Calculated properties

| Crystal | System | Method | Remark | Core-level Zr 3d5/2 binding-energy shift (relative to the substrate's own line) [eV] |
|---|---|---|---|---|
| bare, unpassivated (-111) surface of the monoclinic polymorph of ZrO2 | surface Zr atom (bonded to 6 O, and to O of the adsorbate; 1.2 Å below the adsorbate-free surface's top heavy atom) beside reacted SiMe3(OH) (split into C3H9OSi (on Zr) and H (on O)), coverage 0.75 per nm² | HSE06 ΔSCF on r2SCAN+rVV10 geometries | its lab check passed, but had no case like this; other products may be lower; less sure for a transition metal in a compound | -0.24 |